Simulation summary

Ca$_{2}$SrCl$_{6}$ in No. 189 by r²SCAN+SOC (remark: doubtful) -> directional harmonic mean hole mass ⟨1/m$_{h}$*⟩⁻¹ 1.124 m_e
Na$_{2}$ZnSiSe$_{4}$ in No. 121 by GGA-PBEsol -> directional harmonic mean hole mass ⟨1/m$_{h}$*⟩⁻¹ 0.870 m_e, arithmetic mean of the Voigt and Reuss shear moduli 15.40 GPa, VRH Young's modulus 39.77 GPa, elastic stiffness c11 41.94 GPa, elastic stiffness c12 29.61 GPa
MgSnSeO$_{6}$ in No. 149 by GGA-PBEsol (remark: doubtful) -> directional harmonic mean hole mass ⟨1/m$_{h}$*⟩⁻¹ 3.810 m_e
Ge5S2Se3 in I4/mmm by vdW-DF2 -> directional harmonic mean hole mass ⟨1/m$_{h}$*⟩⁻¹ 0.119 m_e
Sr4SnPbO8 in C2/m by GGA-PBEsol (remark: doubtful) -> directional harmonic mean hole mass ⟨1/m$_{h}$*⟩⁻¹ 5.686 m_e
Ca$_{2}$TiPtO$_{6}$ in No. 87 by r²SCAN (remark: doubtful) -> directional harmonic mean hole mass ⟨1/m$_{h}$*⟩⁻¹ 1.917 m_e
K$_{2}$ZnZrS$_{4}$ in No. 10 by r²SCAN -> directional harmonic mean hole mass ⟨1/m$_{h}$*⟩⁻¹ 0.629 m_e
B2Se2ClF in Amm2 by r²SCAN+D3(BJ) -> directional harmonic mean hole mass ⟨1/m$_{h}$*⟩⁻¹ 0.805 m_e, highest Γ-point phonon frequency of the simulation cell 1340 1/cm, ΔE$_{mix}$ vs. Amm2 BSeF and Amm2 BSeCl -1.380 meV per atom
RbKMg$_{2}$As$_{2}$ in No. 99 by PBEsol+D3(BJ) -> directional harmonic mean hole mass ⟨1/m$_{h}$*⟩⁻¹ 0.581 m_e
BeSiAs$_{2}$ in No. 33 by TASK -> directional harmonic mean hole mass ⟨1/m$_{h}$*⟩⁻¹ 0.309 m_e
BaMg2SbBi in P3m1 by r²SCAN -> directional harmonic mean hole mass ⟨1/m$_{h}$*⟩⁻¹ 0.221 m_e
Al$_{2}$B$_{4}$N$_{5}$As in No. 146 by GGA-PBEsol -> directional harmonic mean hole mass ⟨1/m$_{h}$*⟩⁻¹ 1.192 m_e, arithmetic mean of the Voigt and Reuss shear moduli 118.6 GPa, VRH Young's modulus 297.4 GPa, elastic stiffness c11 477.4 GPa, elastic stiffness c12 136.0 GPa
AlInS$_{2}$Se in No. 9 by LDA (remark: doubtful) -> directional harmonic mean hole mass ⟨1/m$_{h}$*⟩⁻¹ 2.240 m_e
KSc$_{2}$NbO$_{6}$ in No. 146 by GGA-PBEsol (remark: doubtful) -> directional harmonic mean hole mass ⟨1/m$_{h}$*⟩⁻¹ 1.900 m_e
KLaSTe in No. 160 by WC -> directional harmonic mean hole mass ⟨1/m$_{h}$*⟩⁻¹ 0.574 m_e
BaCa2F6 in Immm by r²SCAN (remark: doubtful) -> directional harmonic mean hole mass ⟨1/m$_{h}$*⟩⁻¹ 3.359 m_e